DFT results

Compound & Case & Functional & Remark & φ (uncoated substrate) [eV] \\
\hline
bare Ir(111) & ordered monolayer of the alkyne C8H6 (R-C≡CH → RCC* + ½ H2, R = phenyl), 3.93 molecules per nm², 2 per cell & BEEF-vdW on rev-vdW-DF2 geometries & not checked against measurements & 5.72 \\